hybrid DFT (HSE06) gives CaLa₂O₂ (calcium lanthanum oxide) (I4/mmm) a calculated VBM–CBM gap of 0.00 eV. DFT (r2SCAN) predicts that the neutral v_Ni defect (site 4 of 4) in Ni₉CuSi₂ (nickel copper silicide) (P4/mmm) (48 atoms per supercell, pure elements as reference) (remark: doubtful) has a defect formation enthalpy ΔHf of 1.48 eV. HISS predicts that the (112̄0) surface of Y₄N₃ (yttrium nitride) (R3̄m) (film thickness 8.6 Å) has a work function φ of 2.92 eV. HSE12 predicts that the (110) surface of W-Cr compound WCr (Pm3̄m) (film thickness 4.2 Å) (remark: doubtful: it includes the strain energy of another functional's geometry) has a surface energy of 3.94 J/m². DFT (PBEsol) gives the (100) surface of CsCdAs (P4/nmm) (9.2 Å film) an IP of 2.90 eV. DFT (r2SCAN) predicts that the La-Ag-In compound La₂AgIn₃ (P3m1) has a cell parameter a of 4.916 Å and a c-axis lattice parameter of 7.985 Å. DFT (r2SCAN) predicts that the (010) surface of Y₂IrSi (yttrium iridium silicide) (Amm2) (film thickness 10.3 Å) has a work function φ of 3.68 eV. DFT (r2SCAN) gives Ru3CoRh2Al6 (Cmmm) a ρ_calc of 7.796 g/cm^3, a mean nearest-neighbour (NN) spacing of 2.544 Å, a cell parameter a of 4.188 Å, a unit-cell edge length b of 12.56 Å, a c-axis lattice parameter of 5.910 Å and an average distance from Co to its 8 nearest neighbors of 2.560 Å. EAM (force field) gives the Fe-Co-Pt compound FeCo₄Pt (P6/mmm) an isotropic shear modulus μ (Hill approximation) of 62.77 GPa, a Young's modulus (Voigt–Reuss–Hill average) of 171.2 GPa, a C11 of 342.2 GPa, a C12 of 183.9 GPa, a C13 of 112.5 GPa and a C33 of 379.4 GPa. hybrid DFT (HSE06) predicts that the (0001) surface of RhPt4 (R-3m) (11.2 Å film) (remark: doubtful: it includes the strain energy of another functional's geometry) has a surface energy of 1.43 J/m². mTASK predicts that CdCl2-type cobalt(II) chloride has a largest local spin magnetic moment μ_spin of 2.746 Bohr magnetons. When it is measured, the ordered moment is 3.1 μB (rhombohedral, for Co, neutron diffraction). rev-vdW-DF2 gives RuAg2S2F4 (C2/m) an enthalpy of formation of -1.01 eV per atom. DFT (PBEsol) predicts that RuIr2Cu2Al4 (I-4m2) has a lowest zone-center optical phonon frequency (negative if imaginary) of 55.91 cm-1. DFT (r2SCAN) gives the La_Mo defect in beta-molybdenum digermanide (1 of 9 replaced) a substitutional energy of 2.44 eV. vdW-DF predicts that Cs₃CrF₆ (cesium chromium fluoride) (Fm3̄m) (remark: doubtful: it includes the strain energy of another functional's geometry) has an enthalpy of formation of -3.16 eV per atom. hybrid DFT (HSE06) predicts that the (100) surface of AlAg₂BSe₄ (I4̄) (film thickness 14.4 Å) has an E_vac − E_CBM of 4.62 eV. hybrid DFT (HSE06) predicts that Ba₂CaSnTe₄ (barium calcium tin telluride) (P2/m) has a calculated maximum bandgap in the neighbourhood of the Fermi energy of 2.124 eV and a calculated gap between the highest occupied and lowest unoccupied levels of 2.124 eV. DFT (r2SCAN) predicts that the (112̄0) surface of Ti₃CoS₆ (titanium cobalt sulfide) (R3̄) (film thickness 11.5 Å) has an electronic DOS in a window of about ±0.2 eV centered on the Fermi energy of 0.514 states/eV per atom. WC gives Heusler GaCo₂Ta a magnetization M of 0.49 Bohr magnetons per atom. PBEsol+D3(BJ) predicts that Ba₃As₂S₈ (P3̄m1) has an atomic volume of 24.9 Å^3/atom. DFT-LDA predicts that the C_N defect in Np₂NSb (R3̄m) (25% C doping) (remark: doubtful: it relaxed to a cell whose proportions differ from the given one's by over 8%) has an electronic DOS in a window of about ±0.4 eV centered on the Fermi energy of 2.331 states/eV per atom, a near-EF spin polarization of 53.64 %, a total spin moment ms of the cell of 21.54 Bohr magnetons and a largest local spin magnetic moment μ_spin of 2.238 Bohr magnetons. DFT (r2SCAN) gives In substituting for Sn in Zn2Sn2PSb3 (C2) (1 in 8) a cell parameter a of 13.75 Å, a unit-cell edge length b of 6.138 Å, a c-axis lattice parameter of 6.118 Å, a mean distance between the dopant and its 4 nearest neighbours of 2.755 Å and a relative change in volume per atom of -0.304 %. DFT (PBEsol) gives the (100) surface of Ba-Mg-Ag compound BaMgAg (I4/mmm) (film thickness 9.4 Å) a surface energy of 0.56 J/m². SCAN+rVV10 predicts that the neutral v_Hf defect in ScHf₃N₄ (scandium hafnium nitride) (Pm3̄m) (calculated in a cell of 32 atoms) has an electronic DOS in a window of about ±0.4 eV centered on the Fermi energy of 0.221 states/eV per atom.